Within PBE, intermetallic Zr₂Ag (I4/mmm, no. 139) is found to have a calculated bandgap energy of 0.0 eV.